At the PBEsol level, the band of the bend of GeH bonded to three Si (2 modes per cell) at the reacting site after the step GeH4(g) → GeH3* + H* (at neighbouring atoms of two dimers in one row (bare Ge and bare Ge)) on silicon (001) (clean, 2x1 reconstruction) (2.4 nm² cell) (remark: not checked against measurements; the product may have lower forms) shows an IR intensity per cell with the field normal to the surface of 0.0 km/mol. According to PBEsol, the band of the O-H stretch of hydrogen-bonded OH bonded to Si (the lower in wavenumber of 2 such; one mode per cell) at the reacting site after the step O-SiH3* + H2O → O-SiH2(OH)* + H2 (earlier: SiH3(NiPr2) binds at O-H and loses NiPr2 as HNiPr2) on α-cristobalite SiO2(101) surface with 4.9 single silanol groups per nm² (1.6 nm² cell) (remark: not checked against measurements; the product may have lower forms) has an IR intensity per cell with the field normal to the surface of 140 km/mol. At the PBEsol level, the band of the scissor of NH2 bonded to Hf and Si (one mode per cell) at the reacting site after the step N-H* + Hf(NEtMe)4 → N-Hf(NEtMe)3* + HNEtMe on β-Si3N4(0001) with 6.0 NH2/nm² and 6.0 NH/nm² (1.5 nm² cell) (remark: not checked against measurements; the product may have lower forms; rough, from few k-points) shows a sum of the two in-plane components of the infrared intensity per cell of 38 km/mol. At the PBEsol level, the band of the skeletal bend at Hf bonded to F and six O (mixed with the W-O stretch of O bonded to three Hf and W; the highest in wavenumber of 4 such; one mode per cell) at the reacting site after the step O-H* + WF6 → O-WF5* + HF on hydroxylated monoclinic HfO2(-111), with 2.3 terminal OH and 2.3 bridging OH per nm² (1.3 nm² cell) (remark: not checked against measurements; the product may have lower forms) shows an IR intensity per cell with the field normal to the surface of 130 km/mol.